Computed values

Task: estimate the HSE06 result for an arsenic-for-silicon substitution in Si4N2O5 glass (site-averaged) (remark: this method failed its lab check in oxides; a learned potential made the glass; HSE06 spreads holes too much in silica).
Answer: effective correlation energy U for charge state 0 -0.68 eV

Q: What does HSE06 give for a manganese-for-titanium substitution in TiO2 glass (site-averaged) (remark: this method failed its lab check; a learned potential made the glass; only 1 of 6 sites gave a value)?
A: The effective correlation energy U for charge state 0 is -0.20 eV.